Simulation summary

With r2SCAN meta-GGA, we obtain for orthorhombic Pd3Cu2B in Cmmm, no. 65 a mean atomic volume of 13 Å3/atom. With r²SCAN+rVV10, we obtain for tetragonal Ba2Pt3AuSb4 in P-4m2, no. 115 a spectral extent of optical hyperbolicity of 0.00 eV and a mean imaginary dielectric constant ε₂ due to interband transitions at wavelengths of 800 to 2500 nm of 26. With r²SCAN+rVV10, we obtain for C12H10O2 in P21/c a m*_DOS (electrons) of 4.2 m0, an electron effective density of states (Nc) at 300 K of 2.1e+20 cm^-3, an energy difference between the first and second conduction bands of 0.02 eV, an effective mass of holes of 5.6 m0, a density of states effective mass of holes of 5.7 m0 and a hole effective density of states (Nv) at 300 K of 3.5e+20 cm^-3. With r2SCAN meta-GGA, we obtain for cubic YCu6O8Cl in Fm-3m, no. 225 a mean local plus induced spin moment per Cu atom of 0.58 μ_B.